Simulation summary

formula  system  theory  remark  result
antiparallel stack of one upper HfSe2 layer and one lower GaSe layer with the AbbA BaC stacking pattern  stacking listed bottom to top, anions in uppercase, layers strained to a common in-plane lattice constant  HSE06-D3(BJ) on r2SCAN+rVV10 geometries  not checked against measurements  electrostatic potential of the top vacuum region relative to the bottom one 9.0 mV
parallel bilayer of SnS2 on HfS2 in AbC CaB stacking  stacking listed bottom to top, anions in uppercase, layers strained to a common in-plane lattice constant  HSE06-D3(BJ) on r2SCAN+rVV10 geometries  not checked against measurements  electrostatic potential of the top vacuum region relative to the bottom one 54.7 mV
AbA BaC structure of the antiparallel (AP) bilayer with PtS2 above H-MoTe2  stacking listed bottom to top, anions in uppercase, layers strained to a common in-plane lattice constant  optB86b-vdW  not checked against measurements  electrostatic potential of the top vacuum region relative to the bottom one -326.0 mV; wavenumber of the rigid-layer shear mode 16.7 cm^-1; interlayer breathing mode frequency in the rigid-layer approximation 28.6 cm^-1
4 ML WSe2 film with layer sequence (AbA)(BcB)(CaC)(AcA)  stacking notation starts at the bottom, capitals mark anions  HSE06-D3(BJ) on r2SCAN+rVV10 geometries  not checked against measurements  electrostatic potential of the top vacuum region relative to the bottom one -91.2 mV; OOP 2D polarization (positive when pointing up) -0.808 pC/m